formula & case & theory & remark & transition level above valence band of amorphous InGaZnO4 (+1/0) [eV] \\
\hline
vacant O site near the boundary between non-crystalline SiO2 and non-crystalline InGaZnO4 (model 2) & 2.3 Å deep in a-InGaZnO4, measured from interface 1 & HISS & one site in one model; a metastable level in HSE06; includes a wider rearrangement of the stack; the same calculation in HSE06 missed its lab check & 2.35 \\